First-principles data

PBE gives a neutral Na vacancy (6-fold site) in NaS2 [I-42d] (24-atom cell, Na-rich) an E<sub>form</sub> of 2.65 eV.

PBE gives the point defect Pd<sub>i</sub><sup>0</sup> in Pd [Fm-3m, no. 225] (27-atom simulation cell, with respect to the elemental phases) (remark: doubtful) an E<sub>form</sub> of 5.99 eV.

PBE predicts that the point defect Ge<sub>I</sub><sup>0</sup> (site 2 of 2) in TlGeI<sub>3</sub> [Cmcm, no. 63] (30-atom simulation cell, with respect to the elemental phases) (remark: doubtful) has an E<sub>form</sub> of 2.81 eV.

SevenNet-0 (machine-learned potential) predicts that a neutral Mg interstitial in MgZnGe2O6 [R3] (40-atom cell, from the pure elements) has an E<sub>form</sub> of 1.73 eV.

optB88-vdW predicts that the point defect Co<sub>Ni</sub><sup>0</sup> in Fe<sub>3</sub>Co<sub>2</sub>Ni [P4/mmm, no. 123] (24-atom simulation cell, with respect to the elemental phases) (remark: doubtful: it includes the strain energy of another functional's geometry) has an E<sub>form</sub> of -0.22 eV.

r2SCAN+rVV10 gives the point defect V<sub>W</sub><sup>0</sup> (site 1 of 3) in W<sub>3</sub>MoGeSi<sub>7</sub> [Cm, no. 8] (36-atom simulation cell, with respect to the elemental phases) (remark: doubtful: it includes the strain energy of another functional's geometry) an E<sub>form</sub> of 3.17 eV.

PET-OMat-S (machine-learned potential) gives a neutral Sn interstitial in Sn2SiGe3 [P3m1] (24-atom cell, from the pure elements) an E<sub>form</sub> of 2.31 eV.

revPBE predicts that the point defect Li<sub>i</sub><sup>0</sup> in Li<sub>2</sub>TaNbO<sub>6</sub> [R3, no. 146] (40-atom simulation cell, with respect to the elemental phases) (remark: doubtful: it includes the strain energy of another functional's geometry) has an E<sub>form</sub> of -0.25 eV.